crystal  space group  method  density of electronic states g(E) within roughly 0.4 eV on either side of the Fermi level [states/eV per atom]
IrPt  P4/nmm  HISS  0.706